DFT results

AlTlBiAsTe<sub>4</sub> (P2/m) | DFT-PBEsol (remark: doubtful: the cell and its end members may not have kept one structure) | energy of mixing from Tl2BiAsTe4 and Al2BiAsTe4 in the P2/m structure 62.31 meV/atom